First-principles data

a single O adatom on Zn(0001); r2SCAN+rVV10; adatom–Zn bond length (shortest) at the lowest-barrier diffusion transition state: 1.84 Å; saddle-point height over the outermost atom of the clean surface, lowest-energy hopping path: 1.18 Å; Bader charge at the transition state for the most favourable hop: -1.19 e; size of the adatom's Hirshfeld spin moment at the activated state of the easiest hop: 0.00 μB